borophosphosilicate glass (Si28B6P4O75, B:P:Si = 3:2:14), reaction B-O + HBr → B-Br + H-O of one molecule with one B-O bond, at one 1.37 Å bond picked for a low transition state, with the attacked B bonded to 3 O, and the leaving O to 1 B and 1 Si at an angle of 118° to the bond, in the product; r2SCAN+rVV10 (remark: the glass is a bond-switching model; the attacked bond doesn't fully break); net atomic charge on the attacked B (Bader) 2.25 e; Bader charge q(O) of the leaving atom -1.52 e; Bader charge of the bromine from the molecule -0.62 e; AIM charge on the hydrogen atom being transferred 0.69 e
non-crystalline SiBCN with 8 atom % H (represented by Si28B24N54C8H10), reaction B-C + CH3OH → B-OCH3 + H-C of one molecule with one B-C bond, at one 1.65 Å bond picked for a low transition state, with the attacked B bonded to 2 N and 1 C, and the leaving C to 3 B and 1 Si at angles of 103°, 113° and 117° to the bond, at the transition state; r2SCAN+rVV10 (remark: the glass is a bond-switching model); net atomic charge on the attacked B (Bader) 2.25 e; Bader charge q(C) of the leaving atom -2.54 e; Bader charge of the oxygen from the molecule -1.35 e; AIM charge on the hydrogen atom being transferred 0.56 e